[BEEF-vdW on rev-vdW-DF2 geometries] bare ZrN(100) surface, ordered monolayer of the phosphonic acid C4H11O3P (R-PO(OH)2 → RPO3H* + ½ H2, R = butyl), 3.18 molecules per nm², 1 per cell (remark: not checked against measurements): reaction energy per molecule (from the uncoated surface and the gas, negative if favourable) = -3.79 eV, work function of the uncoated surface = 2.70 eV
[GGA-PBEsol] amorphous InGaZnO4 slab bearing 6.9 OH per square nanometer of surface, band of the antisymmetric Si-O stretch of O bonded to Ga and Si (mixed with the Ga-O stretch of O bonded to Ga and Si; one mode per cell) at the reacting site after the step O-H* + O-SiH2(NEt2)* → (O)2SiH2* + HNEt2 (earlier: SiH2(NEt2)2 binds at O-H and loses NEt2 as HNEt2), 1.2 nm² cell (remark: such values missed their lab check in r2SCAN+rVV10; one small patch, and a learned potential made the glass; the product may have lower forms): harmonic wavenumber = 948 cm-1